DFT results

With HSE06, we obtain for a Ge DB backed by three Ge atoms near the Ge(001)/GeO$_{2}$ interface (0.9 Å into the Ge from interface 1, total charge 0, reaction: Ge-F + H2O → Ge-OH + HF) (remark: one path at one site in one model; an end point may not be fully relaxed; not checked against measurements) a reaction energy (final less initial state) of 0.10 eV.
Calculations on a regular Hf-O bond near the o-Hf$_{0.5}$Zr$_{0.5}$O$_{2}$(100)/a-Al$_{2}$O$_{3}$ interface (0.0 Å into the amorphous Al2O3 from interface 1, total charge 0, reaction: among the atoms of Hf-O + H2, a step that breaks Hf-O and H-H and forms Zr-H, Al-H and O-H) with RPBE (remark: one path at one site in one model; not checked against measurements) yield a reaction energy (final less initial state) of 0.75 eV.